{"compound": "gas-phase dissociative electron attachment e⁻ + ZrF4(OMe2) → ZrF3(OMe2) + F⁻", "method": "r2SCAN-D4//ωB97X-D3(BJ)", "remark": "not checked against measurements", "thermochemical onset at 0 K [eV]": 3.47}
{"compound": "the gas-phase dissociative electron attachment e⁻ + Mo(NtBu)(OH)2 → Mo(NtBu)(OH)⁻ + OH", "method": "ωB97M-V//ωB97X-D3(BJ)", "remark": "not checked against measurements; a ground state's spin is unsure", "thermochemical onset at 0 K [eV]": 3.30}
{"compound": "the gas-phase dissociative electron attachment e⁻ + MnCl(CO)2 → Mn(CO)2 + Cl⁻", "method": "CCSD(T)//ωB97X-D3(BJ)", "remark": "not checked against measurements; spin-contaminated", "thermochemical onset at 0 K [eV]": 0.75}
{"compound": "gas-phase ion-pair formation e⁻ + Ir(iPr-amd)(CO)2 → Ir(CO)2⁻ + iPr-amd⁺ (rearranged) + e⁻", "system": "iPr-amd: N,N'-diisopropylacetamidinato", "method": "PBE0-D3(BJ)//ωB97X-D3(BJ)", "remark": "not checked against measurements", "thermochemical onset at 0 K [eV]": 8.04}
{"compound": "gas-phase electron-impact dissociative ionization XeF3 + e⁻ → F⁺ + XeF2 + 2e⁻", "method": "r2SCAN-D4//ωB97X-D3(BJ)", "remark": "not checked against measurements", "thermochemical onset at 0 K [eV]": 18.03}
{"compound": "the gas-phase dissociative electron attachment e⁻ + ScCl2(SH) → ScCl2⁻ + SH", "method": "PBE0-D3(BJ)//ωB97X-D3(BJ)", "remark": "not checked against measurements", "thermochemical onset at 0 K [eV]": 2.50}
{"compound": "gas-phase electron-impact dissociative ionization SiH3(NSi2H6) + e⁻ → H⁺ + SiH2(NSi2H6) + 2e⁻", "method": "ωB97M-V//ωB97X-D3(BJ)", "remark": "not checked against measurements", "thermochemical onset at 0 K [eV]": 17.35}
{"compound": "gas-phase dissociative ionization e⁻ + SnH(NMe2)2 → Sn(NMe2)2⁺ + H + 2 e⁻", "method": "r2SCAN-D4//ωB97X-D3(BJ)", "remark": "not checked against measurements", "thermochemical onset at 0 K [eV]": 8.19}
{"compound": "gas-phase dissociative ionization e⁻ + CH2NHMe → CH2=NH⁺ + CH3 + 2 e⁻", "system": "parent molecule: methylaminomethyl radical", "method": "PBE0-D3(BJ)//ωB97X-D3(BJ)", "remark": "not checked against measurements", "thermochemical onset at 0 K [eV]": 10.75}
{"compound": "the gas-phase dissociative ionization e⁻ + CF3CH=CHF → CF3CHCF + H⁺ + 2 e⁻", "system": "parent molecule: (E)-1,3,3,3-tetrafluoropropene", "method": "ωB97M-V//ωB97X-D3(BJ)", "thermochemical onset at 0 K [eV]": 18.33}
{"compound": "gas-phase electron-impact dissociative ionization e + SrI2 → SrI⁺ + I + 2e", "method": "r2SCAN-D4//ωB97X-D3(BJ)", "remark": "not checked against measurements", "thermochemical onset at 0 K [eV]": 9.22}
{"compound": "gas-phase electron-impact dissociative ionization SnCl3I + e⁻ → I⁺ + SnCl3 + 2e⁻", "method": "PBE0-D3(BJ)//ωB97X-D3(BJ)", "remark": "not checked against measurements", "thermochemical onset at 0 K [eV]": 12.77}